Calculated properties

## Zr6AuBi (Pm-3)
r2SCAN results
formation enthalpy: -0.33 eV/atom

## Ta3Co5B2 (P4/mbm)
r2SCAN results
formation enthalpy: -0.37 eV/atom